aminated monoclinic HfO2(001), with 3.8 bridging NH2 and 3.8 bridging OH per nm², C atom (bonded to 2 H, C and S) of intact adsorbed EtSH, coverage 0.95 per nm²
functional: HSE06 ΔSCF on r2SCAN+rVV10 geometries
remark: not checked against measurements; the surface is metastable, as it has a lower form
core-level C 1s binding-energy shift (relative to C bonded to 2 H, C and S in gaseous EtSH): -0.82 eV

ScAl3 (space group Pm-3m), Mn(Sc), rich conditions defined by equilibrium with the elemental solids or by vacancy formation energies falling to zero, other intermetallic or compound phases disregarded
functional: RPBE on r2SCAN geometries
remark: not checked against measurements
Mn impurity formation energy in the Al-rich limit, referenced to bulk Mn: -0.03 eV
Mn impurity formation energy in the Sc-rich limit, referenced to bulk Mn: 1.71 eV

Si0.5Ge0.5(100) (2×1) reconstruction with one Cl on each atom of the dimers, etch step (*Si)2(*SiCl)GeCl → the surface without it + GeCl2(g) (GeCl2 leaving, with its neighbour's Cl), one Ge at the site coordinated before the step to Cl at 2.16 Å and Si at 2.40, 2.41 and 2.46 Å, 1.22 nm² simulation cell
functional: r2SCAN+rVV10
remark: not checked against measurements; one random arrangement of the alloy
reaction energy to separated products at the most favourable site found: 5.08 eV

wurtzite AlN co-doped with Mg (25% of cation sites) and Ta (12.5% of cation sites), (0001)-oriented film at +2% biaxial strain, single Al30Mg12Ta6N48 special quasirandom structure
functional: LDA
remark: the same calculation in r2SCAN+rVV10 missed its lab check
high-frequency relative permittivity ε∞ perpendicular to c: 5.17
ε∞,∥: 5.65

TiSi (space group Pnma), Si-rich by 0.2 at.%
functional: r2SCAN + transition-state theory with r2SCAN vibrations
remark: this method missed its lab check on diffusion in compounds; leaves out a mechanism that could be faster; a lower path may exist
-d ln D/d(1/kBT) at 300 °C, D being the net-transport (not tracer) diffusivity of Si along b: 2.67 eV
log10 of the mass-transport (non-tracer) diffusion coefficient of Si along the b axis in cm²/s at 100 °C: -41.7
log10 of the mass-transport (non-tracer) diffusion coefficient of Si along the b axis in cm²/s at 300 °C: -29.1
log10 of the mass-transport (non-tracer) diffusion coefficient of Si along the b axis in cm²/s at 400 °C: -25.6
pre-exponential D0 for net mass transport of Si along [010], non-tracer: 2e-06 cm²/s
Va of D_Si parallel to the b-axis (net-transport diffusivity, not tracer): 1.14 atomic volumes

Ti-doped polar orthorhombic Hf0.5Zr0.5O2 (Pca2₁) with Ti on 6.25% of cation sites, (001) thin film, in-plane biaxial strain -3%, one Hf15Zr15Ti2O64 quasirandom supercell, homogeneous ferroelectric switching along the polar/spacer layer-exchange path
functional: LDA
remark: the same calculation in r2SCAN+rVV10 missed its lab check; real films switch at far lower fields
intrinsic coercive field from the maximum slope of the switching path, forward: 15.7 MV/cm
intrinsic switching field from the maximum slope of the energy path, backward: 15.9 MV/cm

PtAl2 (space group Fm-3m), interstitial Cl
functional: PBEsol + defect scattering theory
remark: not checked against measurements; a host atom left its site as it relaxed
residual resistivity per atomic percent in the dilute limit: 13.2 μΩ cm per at.%

the gas-phase ion-pair formation e⁻ + MoOCl(NMe2) → MoOCl⁻ + NMe2⁺ + e⁻
functional: r2SCAN-D4//ωB97X-D3(BJ)
remark: not checked against measurements; a ground state's spin is unsure; the ion is taken intact, though it has a lower isomer
Eth (thermochemical, 0 K): 10.60 eV

Ti on an outer site of S in free-standing monolayer TiS3
functional: r2SCAN+rVV10
remark: not checked against measurements
formation energy when neutral (from hcp Ti and α-S): -0.70 eV
E_form of the neutral defect, Ti-rich: -2.19 eV
E_form of the neutral defect, S-rich: 3.77 eV

glassy In2O3, In atom (bonded to 6 O at 2.08 to 2.51 Å), melt-quench model no. 2, without defects
functional: LAK on r2SCAN geometries
remark: such values missed their lab check, which had only other elements; a learned potential made the glass
¹¹⁵In quadrupolar coupling constant C_Q: 216 MHz

Sr4Ti3O10 member of the Ruddlesden-Popper homologous series, (001) film at +2% biaxial strain, space group Aea2
functional: PBEsol
remark: not checked against measurements
lowest optical phonon frequency ω(Γ) for the 34-atom cell with no LO-TO correction: 54 1/cm
ω_max(Γ) (optical modes, 34-atom cell, no LO-TO splitting): 796 1/cm

non-crystalline InGaZnO4 formed by cooling at 3 kelvin per picosecond, O atom (bonded to 1 In and 2 Ga; 3.95 Å from the defect) at interstitial H (charge +1; as a hydroxyl; nearest metals Ga at 2.4 Å, In at 2.6 Å, Zn at 2.7 Å, Zn at 2.7 Å and Ga at 2.9 Å)
functional: r²SCAN
remark: such values missed their lab check; a learned potential made the glass
C_Q(¹⁷O): 5.88 MHz
η (EFG): 0.40

Ni at the Σ19 symmetric tilt grain boundary of bcc Mo with boundary plane (116) and tilt axis [1-10], X_Mo substitutional at the GB, distance to GB plane 0.9 Å, one X atom per 0.61 nm²
functional: r²SCAN
remark: this method missed its lab check
segregation energy from substitutional solution in bulk molybdenum (negative when the solute is bound): -1.58 eV

Pca2₁ ZrO2 with 6.25% Mg on cation sites, compensated by vacancies on 3.12% of O sites, (111)-oriented film at 0% biaxial strain, single Zr30Mg2O62 special quasirandom structure
functional: r2SCAN+rVV10
remark: not checked against measurements
mean high-frequency relative permittivity: 4.89

self-standing CeO2(111) film of 2 cationic layers derived from the bulk Fm-3m fluorite structure, zero adsorbate coverage
functional: one-shot HSE06 on r2SCAN+rVV10 orbitals and geometries
remark: this method missed its lab check; the k-mesh can miss a band edge
mean bulk-based ionization potential (IP) of the top and bottom surfaces: 7.21 eV

bare ruthenium(0001), reaction SiMe3Cl → SiMe3* + Cl* (SiMe3Cl = chlorotrimethylsilane), 1.01 nm² surface unit cell
functional: optB88-vdW//r2SCAN+rVV10
remark: r2SCAN+rVV10 missed its lab check on barriers
activation energy Ea referenced to the adsorbed state: 0.65 eV
transition-state energy referenced to the reactants at infinite separation: -0.11 eV